{"compound": "Na3Ba3AsSb2", "space_group": "P-62m, #189", "method": "DFT-HSE06", "remark": "without LO-TO splitting", "top optical phonon [cm⁻¹]": 175}
{"compound": "SnGeSi", "space_group": "P3m1, #156", "system": "biaxially strained by +2% in the (0001) plane", "method": "GFN1-xTB (tight binding)", "remark": "without LO-TO splitting", "top optical phonon [cm⁻¹]": 435}
{"compound": "TiSiC2", "space_group": "R3m", "method": "DFT-PBEsol", "remark": "without LO-TO splitting", "top optical phonon [cm⁻¹]": 755}
{"compound": "Ag2CuSbTe4", "space_group": "I-42m, #121", "system": "uniaxial strain ε = +1% along [100]", "method": "DFT-PBEsol", "remark": "without LO-TO splitting", "top optical phonon [cm⁻¹]": 178}
{"compound": "CdHe2SnF6", "space_group": "Fm-3m, #225", "method": "DFT-PBEsol", "remark": "without LO-TO splitting", "top optical phonon [cm⁻¹]": 616}
{"compound": "Mg2SiGeO6", "space_group": "C2/m, #12", "method": "DFT-r2SCAN", "remark": "without LO-TO splitting", "top optical phonon [cm⁻¹]": 792}
{"compound": "Na2ZrF6", "space_group": "P-62m", "method": "DFT-r2SCAN", "remark": "without LO-TO splitting", "top optical phonon [cm⁻¹]": 509}
{"compound": "BaSrF4", "space_group": "P4/mmm", "method": "SevenNet-l3i5 (machine-learned potential)", "remark": "without LO-TO splitting", "top optical phonon [cm⁻¹]": 329}